Q: What does r2SCAN+rVV10 give for BaMgGeSe4 (P21/m)?
A: The b-axis hole effective mass is 0.35 mₑ, the hole effective mass along a is 2.4 mₑ and the effective mass of holes along c* is 44 mₑ.

Task: estimate the r2SCAN result for Ir1 Rh5 (P4/mmm).
Answer: avg. Bader vol. (Rh) 13.6 Å³ and avg. Bader vol. (Ir) 14.7 Å³

Q: What does r2SCAN give for Ca1 Ge2 Mn1 Rh1 (I-4m2)?
A: The calcium electric field gradient (V<sub>zz</sub>) is -1.01 ×10²¹ V/m², the Ca quadrupolar asymmetry parameter η<sub>Q</sub> is 0.40, the absolute value of eQV_zz/h at the calcium nucleus is 1.00 MHz, the highest nuclear quadrupole resonance frequency of calcium is 0.211 MHz, the manganese electric field gradient (V<sub>zz</sub>) is -1.32 ×10²¹ V/m² and the Mn quadrupolar asymmetry parameter η<sub>Q</sub> is 0.87.

Task: estimate the r2SCAN+rVV10 result for K2AgSbS4 (Pnn2).
Answer: antimony electric field gradient (V<sub>zz</sub>) 1.97 ×10²¹ V/m², Sb quadrupolar asymmetry parameter η<sub>Q</sub> 0.65, absolute value of eQV_zz/h at the antimony nucleus 25.9 MHz and highest nuclear quadrupole resonance frequency of antimony 7.25 MHz

Q: What does r2SCAN give for Mg2 Sn2 Sr1 (I4/mmm)?
A: The calculated band-gap energy is 0.0 eV.

Q: What does r2SCAN give for Ir-193 Moessbauer spectrometry of Co3 Ir1 Ti4 (R-3m)?
A: The Ir isomer shift δ (vs. Ir metal) is 2.30 mm/s.

Q: What does r2SCAN give for Ge6 Sc5 Zr5 (Amm2)?
A: The average QTAIM charge of Sc is 1.40 e, the average QTAIM charge of Zr is 1.08 e and the average QTAIM charge of Ge is -2.07 e.

Q: What does r2SCAN give for Rh4 Sn6 Y1 (I-42m)?
A: The reflectivity (450 nm) is 52 %, the reflectivity (550 nm) is 49 %, the reflectivity (633 nm) is 47 % and the reflectivity (650 nm) is 47 %.